Simulation summary

formula	space group	functional	ΔEf [eV per atom]
GdAgO	#129	DFT-HSE06	-2.02